First-principles data

1. lanthanum manganese nickel germanide LaMnNiGe2 [I-4m2], (101) facet, top layer half a layer of La, then Mn: DFT (r2SCAN) WF 2.84 eV
2. β-nickel monoaluminide, (110) facet, top layer NiAl, then NiAl: DFT (r2SCAN) average surface stress (fxx + fyy)/2 (positive in tension) 3.4 N/m
3. calcium copper platinum oxide Ca7CuPt2O12 [C2], (001) facet, top layer O, then 2 Ca, from the bulk band edges: DFT (r2SCAN) conduction band minimum below the vacuum level 2.28 eV
4. thulium uranium oxide Tm6UO12 [R-3], C_O center, 18f (0.03, 0.2, 0.89): r²SCAN with HSE06 band edges (remark: further charges may be stable) unpaired-spin count for q = +4 0.00, unpaired-spin count for q = +3 1, unpaired-spin count for q = +1 1
5. yttrium palladium telluride Y6PdTe2 [Pnma], (101) facet, top layer Y, then half a layer of Y, Pd, Y, Te and Y: r²SCAN+rVV10 outward relaxation of surface Y atoms relative to the slab center -0.30 Å
6. AgInS2 [R-3m], Co on In's site, in the growth that favours it most: r²SCAN with HSE06 band edges E_f(q = 0, EF = E_VBM) 0.97 eV
7. TlTaS3 [Pnma], (101) surface, ending in S over Tl: DFT (r2SCAN) outward relaxation of surface S atoms relative to the slab center 0.06 Å
8. Ba3FeIr2O9 [P63/mmc], (10-10) surface, ending in half a plane of Ba2Fe2 over O: DFT (r2SCAN) outward relaxation of surface Ba atoms relative to the slab center -0.12 Å, outward relaxation of surface Fe atoms relative to the slab center -0.64 Å
9. vanadium rhodium arsenide VRhAs [Pnma], (210) facet, top layer As, then V: DFT (r2SCAN) WF 4.49 eV
10. Ti3SiN2 [P6_3/mmc], Mg at infinite dilution: DFT (r2SCAN) (remark: it replaces Ti) solution energy E_sol at solute saturation 0.30 eV, solute-induced volume change 0.3 Å³ per solute atom
11. wurtzite AlN [P63mc], Ge on Al's site next to a vacancy of N: hybrid DFT (HSE06) (remark: a lower state of Ge_Al–v_N(-3) may be missing) (2-/3-) defect level above the top of the valence band 4.81 eV, (2-/3-) defect level below the bottom of the conduction band 0.79 eV
12. alpha-silicon nitride, Ba_Si center, 6c site (0.08, 0.51, 0): r²SCAN with HSE06 band edges (remark: further charges may be stable) unpaired-spin count for q = 0 0.00, unpaired-spin count for q = -1 1, unpaired-spin count for q = -2 0.00
13. strontium antimonide SrSb2 [P2_1/m]: r²SCAN+rVV10 DOS(EF) (with SOC) 0.03 per eV per atom
14. CaZnSn [P63mc], (10-10) surface, ending in 2 Ca over ZnSn: DFT (r2SCAN) WF 2.28 eV
15. scandium gallium oxide Sc3GaO6 [R-3], Ni_Sc center: r²SCAN with HSE06 band edges (0/1-) defect level above the top of the valence band 1.95 eV, (0/1-) defect level below the bottom of the conduction band 4.31 eV, (1-/2-) defect level above the top of the valence band 5.15 eV, (1-/2-) defect level below the bottom of the conduction band 1.11 eV, (2-/3-) defect level above the top of the valence band 5.78 eV, (2-/3-) defect level below the bottom of the conduction band 0.48 eV
16. wolframite indium tantalate [P2/c], (11-1) facet, top layer O, then O and O: DFT (r2SCAN) outward relaxation of surface O atoms relative to the slab center -0.08 Å
17. CaAu3Al7 intermetallic [R-3c], (10-11) facet, top layer half a layer of AuAl, then Al: DFT (r2SCAN) WF 4.07 eV
18. hafnium germanide HfGe [Fm-3m], (100) facet, top layer HfGe, then HfGe: DFT (r2SCAN) WF 4.40 eV
19. zirconium titanium selenide Zr2TiSe6 [C2/m], (20-1) facet, top layer 3 Se, then Zr2Ti, from the bulk band edges: r²SCAN+rVV10 valence band maximum below the vacuum level 5.74 eV
20. barium germanate [P2_12_12_1]: DFT (r2SCAN) nearest-neighbour bond length d(Ge–O) 1.72 Å, nearest-neighbour bond length d(Ba–O) 2.65 Å
21. scandium hafnium nitride Sc2Hf3N4 [P-3m1]: DFT (r2SCAN) V/N 12.8 A^3/atom
22. ullmannite-type IrSbSe, H_i center, in the growth environment that most promotes this defect: r²SCAN with HSE06 band edges defect formation energy E^f for a mid-gap Fermi level 1.48 eV
23. barium yttrium manganese oxide BaYMn2O5 [P4/nmm], V_Mn[0] center, Mn-rich growth conditions, 2c site at fractional coordinates (0.25, 0.25, 0.26): r²SCAN+U defect formation enthalpy ΔHf 2.77 eV
24. barium lanthanum oxide BaLa2O4 [Fd-3m], Pr_La center, in the growth environment that most promotes this defect: r²SCAN with HSE06 band edges E_f(q = 0, EF = E_VBM) 0.03 eV